First-principles data

| Crystal | Case | Functional | Remark | Result |
|---|---|---|---|---|
| gas-phase reaction [Sr(OEt)2]2 → 2 Sr(OEt)2 | - | ωB97M-V//PBE0-D3(BJ) | not checked against measurements | ΔH_diss at 298 K 244.0 kJ/mol; free energy change ΔG for the reaction at 298 K, 1 bar 182 kJ/mol; free energy change ΔG for the reaction at 500 K, 1 bar 137 kJ/mol; free energy change ΔG for the reaction at 700 K, 1 bar 92 kJ/mol |
| the gas-phase reaction [BaH2]2 → 2 BaH2 | - | ωB97M(2)//PBE0-D3(BJ) | not checked against measurements | ΔH_diss at 298 K 233.8 kJ/mol |
| gas-phase reaction [VMe4]2 → 2 VMe4 | - | PBE0-D3(BJ) | not checked against measurements; a ground state's spin is unsure; the dimer is a loose pair | ΔH_diss at 298 K 10.1 kJ/mol; reaction entropy change at 298 K, 1 bar 157 J/(mol K) |
| the gas-phase reaction [Mo(NMe2)4]2 → 2 Mo(NMe2)4 | - | ωB97M(2)//PBE0-D3(BJ) | not checked against measurements; the dimer is a loose pair | ΔH_diss at 298 K 19.9 kJ/mol |
| gas-phase reaction [Ga(OEt)]2 → 2 Ga(OEt) | - | ωB97M(2)//PBE0-D3(BJ) | not checked against measurements | ΔH_diss at 298 K 125.6 kJ/mol |
| the gas-phase reaction [Y(OtBu)3]2 → 2 Y(OtBu)3 | - | ωB97M-V//PBE0-D3(BJ) | not checked against measurements | ΔH_diss at 298 K 302.6 kJ/mol; free energy change ΔG for the reaction at 298 K, 1 bar 221 kJ/mol; free energy change ΔG for the reaction at 500 K, 1 bar 163 kJ/mol; free energy change ΔG for the reaction at 700 K, 1 bar 106 kJ/mol |
| gas-phase reaction Cu4Cl4 → 4 CuCl | - | rev-vdW-DF2//PBE0-D3(BJ) | not checked against measurements | heat of dissociation at 298 K 741.4 kJ/mol |
| gas-phase reaction W2Br10 → 2 WBr5 | - | r²SCAN-D4//PBE0-D3(BJ) | not checked against measurements; spin-orbit coupling is treated only roughly; a ground state's spin is unsure | heat of dissociation at 298 K 49.4 kJ/mol |
| gas-phase reaction [Hf(SiH3)4]2 → 2 Hf(SiH3)4 | - | ωB97M-V//PBE0-D3(BJ) | not checked against measurements | ΔH_diss at 298 K 456.9 kJ/mol; free energy change ΔG for the reaction at 298 K, 1 bar 346 kJ/mol; free energy change ΔG for the reaction at 500 K, 1 bar 281 kJ/mol; free energy change ΔG for the reaction at 700 K, 1 bar 220 kJ/mol |
| gas-phase reaction [Ga(OMe)3]2 → 2 Ga(OMe)3 | - | r²SCAN-D4//PBE0-D3(BJ) | not checked against measurements | ΔH_diss at 298 K 204.1 kJ/mol |
| gas-phase reaction [Ag(Me-amd)]2 → 2 Ag(Me-amd) | Me-amd: N,N'-dimethylacetamidinato | PBE0-D3(BJ) | not checked against measurements | ΔH_diss at 298 K 300.0 kJ/mol; reaction entropy change at 298 K, 1 bar 226 J/(mol K) |
| gas-phase reaction [Sr(NMe2)2]2 → 2 Sr(NMe2)2 | - | r²SCAN-D4//PBE0-D3(BJ) | not checked against measurements | ΔH_diss at 298 K 248.9 kJ/mol |
| gas-phase reaction [B(OSiMe3)3]2 → 2 B(OSiMe3)3 | - | PBE0-D3(BJ) | not checked against measurements; the dimer is a loose pair | ΔH_diss at 298 K 37.9 kJ/mol; reaction entropy change at 298 K, 1 bar 210 J/(mol K) |
| gas-phase reaction [CaEt2]2 → 2 CaEt2 | - | ωB97M(2)//PBE0-D3(BJ) | not checked against measurements | ΔH_diss at 298 K 250.4 kJ/mol |
| gas-phase reaction [BMe2(NMe2)]2 → 2 BMe2(NMe2) | - | ωB97M-V//PBE0-D3(BJ) | not checked against measurements | ΔH_diss at 298 K 49.4 kJ/mol; free energy change ΔG for the reaction at 298 K, 1 bar -30 kJ/mol; free energy change ΔG for the reaction at 500 K, 1 bar -81 kJ/mol; free energy change ΔG for the reaction at 700 K, 1 bar -130 kJ/mol |
| gas-phase reaction [Hf(NH2)4]2 → 2 Hf(NH2)4 | - | CCSD(T)//PBE0-D3(BJ) | not checked against measurements | ΔH_diss at 298 K 175.2 kJ/mol |